{"compound": "gaseous Zr(C16H29Si)(C7H7) (C16H29Si has SMILES Cc1c(C(C)C)c(C(C)C)c(C)[c-]1[Si](C)(C)C, C7H7 has SMILES C1=CC=C[CH-]C=C1)", "system": "from the crystal with space group Cmce, 4 formula units per primitive cell", "method": "rev-vdW-DF2", "dipole moment [D]": 2.92, "mean Zr-C bond length [Å]": 2.419}
{"compound": "gaseous NbF5(PMe3)", "system": "name: pentafluoro(trimethylphosphine)niobium", "method": "ωB97M-V without VV10//ωB97X-D3(BJ)", "dipole moment [D]": 6.04}
{"compound": "gaseous WO2(CH3CH(CH3)O)Cl", "method": "ωB97X-D3(BJ)", "dipole moment [D]": 4.50}
{"compound": "gaseous Co(tBu-dad)2", "system": "name: bis(1,4-di-tert-butyl-1,4-diazabutadiene)cobalt", "method": "ωB97M-V without VV10//ωB97X-D3(BJ)", "remark": "spin-contaminated", "dipole moment [D]": 0.00}
{"compound": "gaseous Zr(NH2)F3", "method": "ωB97X-D3(BJ)", "dipole moment [D]": 2.53}
{"compound": "gaseous Fe(C5Me5)(C4H4N) (C4H4N has SMILES c1cc[n-]c1)", "system": "from the crystal structure (P21/c, Z = 4, primitive cell), disordered in reality, modelled as ordered", "method": "rev-vdW-DF2", "dipole moment [D]": 2.43, "lowest harmonic wavenumber [cm-1]": 24, "mean Fe-N bond length [Å]": 2.032, "mean Fe-C bond length [Å]": 2.030}
{"compound": "gaseous Ta(CH3C(O)O)(CH3)2Cl2", "method": "ωB97X-D3(BJ)", "dipole moment [D]": 1.44}
{"compound": "gaseous Si(N(CH3)2)(OH)3", "method": "ωB97X-D3(BJ)", "dipole moment [D]": 0.92}